First-principles data

FrHPo (0 1 0) (Amm2), 6.2 Å thick film | mBEEF (remark: doubtful: it includes the strain energy of another functional's geometry) | surface formation energy 0.1 J m⁻²
ordered Sn0.1Ge0.3Si0.6 (I-4m2) | PBEsol | calculated width of the largest electronic gap close to E_F 0.210 eV | calculated energy gap between occupied and unoccupied states 0.210 eV
Co2Hf5Sb (Fmmm), substitutional zirconium on the hafnium site (Zr_Hf) (3-fold site), 1 out of 20 | r2SCAN | energy of substitution -0.1 eV
Ru2Rh3Pt4 (C2/m) | r2SCAN | minimum interatomic distance 2.629 Å